Simulation summary

Calculations on Rb$_3$Cd$_2$NiF$_9$ [P$\bar{3}$m1, no. 164] with r2SCAN+U yield a number of electrons in occupied 2p states per F atom of 5.8 and a barycentre of the filled part of the F 2p band referenced to the valence band edge E$_v$ of -2.34 eV.

Calculations on BaPdAg$_2$ [Cmcm, no. 63] with r2SCAN yield a number of electrons in occupied 5p states per Ba atom of 6.0, a centroid of the occupied Ba 5p PDOS (E$_F$ = 0) of -13.90 eV, a number of electrons in occupied 4d states per Pd atom of 9.6, a centroid of the occupied Pd 4d PDOS (E$_F$ = 0) of -2.43 eV, a number of electrons in occupied 4d states per Ag atom of 9.9 and a centroid of the occupied Ag 4d PDOS (E$_F$ = 0) of -4.66 eV.

With r2SCAN+U, we obtain for Ca$_2$FeNb$_2$O$_8$ [C2/c, no. 15] a number of electrons in occupied 3d states per Fe atom of 6.1, a barycentre of the filled part of the Fe 3d band referenced to the valence band edge E$_v$ of -3.34 eV, a number of electrons in occupied 4d states per Nb atom of 2.5, a barycentre of the filled part of the Nb 4d band referenced to the valence band edge E$_v$ of -4.98 eV, a number of electrons in occupied 2p states per O atom of 5.0 and a barycentre of the filled part of the O 2p band referenced to the valence band edge E$_v$ of -3.61 eV.

Calculations on FrAl(NH2)4 [P4/n] with r2SCAN+rVV10 yield a number of electrons in occupied 3p states per Al atom of 1.0, a barycentre of the filled part of the Al 3p band referenced to the valence band edge E$_v$ of -3.50 eV, a number of electrons in occupied 2p states per N atom of 4.5, a barycentre of the filled part of the N 2p band referenced to the valence band edge E$_v$ of -3.24 eV, a number of electrons in occupied 1s states per H atom of 0.4 and a barycentre of the filled part of the H 1s band referenced to the valence band edge E$_v$ of -5.96 eV.